Task: estimate the r2SCAN result for Ca2MnAs2 (space group Cmc21).
Answer: net magnetic moment μ 0.00 Bohr magnetons per atom

Task: estimate the r2SCAN+rVV10 result for V2CrSe2S4 (space group Pc, monoclinic).
Answer: mean force-constant self-term for Cr 229 N/m, mean force-constant self-term for V 221 N/m, mean force-constant self-term for Se 146 N/m and mean force-constant self-term for S 152 N/m